Task: estimate the DFT (LDA) result for AbA-BcB-AbA-BaB-AcA-stacked 5-layer WSe2 (bottom-up stacking notation, uppercase anions) (remark: not checked against measurements; the LDA lacks long-range dispersion).
Answer: interlayer E_bind (per interface) 12.68 meV Å⁻²

Task: estimate the DFT (LDA) result for a parallel bilayer of HfSe2 sliding from AbC AbC to AbC BcA stacking (sites lettered from the bottom, anions in capitals) (remark: not checked against measurements; rough, as the gap is nearly or fully closed; the LDA lacks long-range dispersion).
Answer: interlayer binding energy (in AbC AbC stacking) 14.05 meV/Å²

Q: What does DFT (LDA) give for a parallel-oriented BN bilayer during a lateral shift of its top layer from Ab Bc to Ab Ca stacking (ε_biaxial = +4%, registry given bottom first, anions in caps) (remark: not checked against measurements; the LDA lacks long-range dispersion)?
A: The interlayer binding energy is 10.37 meV Å⁻².

Q: What does r2SCAN+rVV10 give for a two-layer heterojunction with MoS2 above and polar α-In2Se3 below (√7×√7 on 2×2 cells, rotated by 19°, the polar layer strained to fit, the polar layer's dipole towards MoS2, which lies on its fourfold side) (remark: not checked against measurements)?
A: The interlayer binding energy is 13.99 meV Å⁻², the vertical separation between the closest atomic planes of neighboring layers is 3.380 Å, the change in electrostatic potential from the vacuum below to the vacuum above is 1.231 V and the interlayer electron transfer (polar layer → MoS2) is 0.96 ×10¹² cm⁻².

Q: What does DFT (LDA) give for R-stacked bilayer MoSe2 sliding from the AbA BcB to the AbA CaC configuration (ε_biaxial = -4%, registry given bottom first, anions in caps) (remark: not checked against measurements; the LDA lacks long-range dispersion)?
A: The interlayer binding energy is 12.20 meV Å⁻².

Q: What does optB86b-vdW give for a parallel bilayer of PtSe2 sliding from AbC AbC to AbC BcA stacking (bottom-up stacking notation, uppercase anions) (remark: not checked against measurements; sensitive to the choice of valence shells)?
A: The interlayer binding energy (in AbC AbC stacking) is 25.96 meV/Å², the sliding barrier (out of AbC AbC stacking) is 59.93 meV per unit cell, the sliding barrier per area (out of AbC AbC stacking) is 5.029 meV/Å², the sliding barrier (out of AbC BcA stacking) is 7.92 meV per unit cell and the peak interlayer shear stress (out of AbC AbC stacking) is 1133 MPa.

Task: estimate the DFT (LDA) result for a parallel bilayer of ZrSe2 on GaSe sliding from AbbA BcA to AbbA CaB stacking (sites lettered from the bottom, anions in capitals, strained to a common lattice) (remark: not checked against measurements; the LDA lacks long-range dispersion).
Answer: interlayer binding energy (in AbbA BcA stacking) 11.98 meV/Å²

Task: estimate the rev-vdW-DF2 result for a PtS2 monolayer on a polar CuInP2S6 monolayer (√3×√3/1×1 supercell, twist angle 30°, polar layer strained to match, its polarization pointing away from PtS2, which is on its Cu-free side) (remark: not checked against measurements).
Answer: interlayer binding energy 18.11 meV Å⁻², vertical separation between the closest atomic planes of neighboring layers 2.960 Å and change in electrostatic potential from the vacuum below to the vacuum above -0.626 V

Task: estimate the rev-vdW-DF2 result for the PtSe2 monolayer supported on a polar α-In2Se3-like Ga2S3 monolayer (1×1/1×1 interface, polar sheet strained to commensurability, its P toward PtSe2, contact on its CN = 4 side) (remark: not checked against measurements).
Answer: interlayer binding energy 17.44 meV Å⁻², vertical separation between the closest atomic planes of neighboring layers 2.950 Å and change in electrostatic potential from the vacuum below to the vacuum above 1.154 V

Q: What does r2SCAN+rVV10 give for a bilayer of H-MoSTe (Te-Mo-S from the bottom) on WSe2 sliding from AbA BaB to AbA CbC stacking (stacking sequence read from the bottom up, capital letters denote anions, lattice-matched by strain) (remark: not checked against measurements)?
A: The interlayer E_bind for AbA BaB stacking is 22.53 meV Å⁻², the barrier to in-plane interlayer translation out of AbA BaB stacking is 33.19 meV per unit cell, the areal energy barrier for lateral sliding out of the AbA BaB stacking order is 3.467 meV Å⁻², the energy barrier Eb for sliding away from the AbA CbC registry is 1.31 meV per unit cell and the maximum shear stress along the interlayer sliding path out of AbA BaB is 653 MPa.

Task: estimate the optB86b-vdW result for monolayer MoS2 on a polar monolayer of CuBiP2S6 (2×2 on 1×1 cells, the polar layer strained to fit, the polar layer's dipole away from MoS2, which lies on its side without the Cu) (remark: not checked against measurements).
Answer: interlayer binding energy 19.82 meV Å⁻², vertical separation between the closest atomic planes of neighboring layers 3.240 Å and change in electrostatic potential from the vacuum below to the vacuum above -0.342 V

Q: What does DFT (LDA) give for a parallel bilayer of InSe sliding from AbbA BccB to AbbA CaaC stacking (sites lettered from the bottom, anions in capitals) (remark: not checked against measurements; the LDA lacks long-range dispersion)?
A: The interlayer binding energy is 10.27 meV Å⁻².

Task: estimate the optB86b-vdW result for an antiparallel bilayer of GaS on H-MoTe2 sliding from AbA BaaB to AbA CbbC stacking (stacking sequence read from the bottom up, capital letters denote anions, lattice-matched by strain) (remark: not checked against measurements; sensitive to the choice of valence shells).
Answer: interlayer binding energy (in AbA BaaB stacking) 21.41 meV/Å², sliding barrier (out of AbA BaaB stacking) 20.55 meV per unit cell, sliding barrier per area (out of AbA BaaB stacking) 1.878 meV/Å², sliding barrier (out of AbA CbbC stacking) 8.18 meV per unit cell and peak interlayer shear stress (out of AbA BaaB stacking) 398 MPa

Q: What does r2SCAN+rVV10 give for an antiparallel bilayer of MoS2 sliding from AbA BaB to AbA CbC stacking (bottom-up stacking notation, uppercase anions) (remark: not checked against measurements)?
A: The interlayer E_bind for AbA BaB stacking is 21.71 meV Å⁻², the barrier to in-plane interlayer translation out of AbA BaB stacking is 20.84 meV per unit cell, the areal energy barrier for lateral sliding out of the AbA BaB stacking order is 2.393 meV Å⁻², the energy barrier Eb for sliding away from the AbA CbC registry is 5.71 meV per unit cell and the maximum shear stress along the interlayer sliding path out of AbA BaB is 547 MPa.

Task: estimate the DFT (LDA) result for a bilayer of α-In2Se3-type In2S3 (fourfold side up) on α-In2Se3-type In2S3 (fourfold side down) sliding from AbBcA BcAaB to AbBcA CaBbC stacking (sites lettered from the bottom, anions in capitals) (remark: not checked against measurements; the LDA lacks long-range dispersion).
Answer: interlayer binding energy (in AbBcA BcAaB stacking) 10.39 meV/Å²

Task: estimate the r2SCAN+rVV10 result for monolayer GaS on a polar monolayer of α-In2Se3-type Ga2S3 (1×1 on 1×1 cells, the polar layer strained to fit, the polar layer's dipole towards GaS, which lies on its fourfold side) (remark: not checked against measurements).
Answer: interlayer binding energy 15.75 meV Å⁻², vertical separation between the closest atomic planes of neighboring layers 3.190 Å, change in electrostatic potential from the vacuum below to the vacuum above 1.600 V and interlayer electron transfer (polar layer → GaS) 0.03 ×10¹² cm⁻²